Simulation summary

PBEsol gives Ca2TlInBr5Cl in P1 a ΘD (elastic) of 135.9 K.
optB88-vdW predicts that IrPtAl₂ in P4/mmm, tetragonal has an E_f of -0.94 eV/atom.
r2SCAN gives Mg₄IrPtSi₂ in P6̄m2, hexagonal (at the lattice parameters of Mg₄IrPtAl₂) an ab-plane electron-phonon resistivity at 300 K of 6.946 μΩ cm, an electron-phonon coupling strength λ of 0.189 and an electronic MFP λe (T = 300 K) of 22.71 nm.
PBEsol predicts that PbNbP₂O₈ in C2/m, monoclinic (at the lattice parameters of BaNbP₂O₈) has a lowest zone-center optical phonon frequency (negative if imaginary) of -50.45 cm⁻¹.